DFT results

surface-hydroxylated bixbyite-structured In2O3(111) bearing 3.4 bridge-bonded OH per nm², surface In atom (bonded to 5 O; 1.5 Å below the adsorbate-free surface's top heavy atom) beside the adsorbed product of the step O-ZnEt* + H2O → O-Zn(OH)* + C2H6 (earlier: ZnEt2 binds at O-H and loses Et as C2H6), coverage 0.56 per nm² by PBEsol ΔSCF on r2SCAN+rVV10 geometries (remark: its lab check passed, but had no case like this; its calibration, in a metal, may not carry over; the product may have lower forms) => EB(In 3d5/2) (adsorbate-free surface E_vac = 0, calibrated to one experimental line) 448.69 eV